Calculated properties

| Formula | Case | Functional | Remark | Change in the electrostatic potential step (vacuum above minus below) [V] |
|---|---|---|---|---|
| bilayer heterojunction with a MoSe2 top layer and a polar CuBiP2Se6 bottom layer | 2×2 cell on a 1×1 polar layer, mismatch taken up by the polar layer, as its dipole flips from pointing away from MoSe2 to pointing at it | HSE06-D3(BJ) on r²SCAN+rVV10 geometries | not checked against measurements | 0.581 |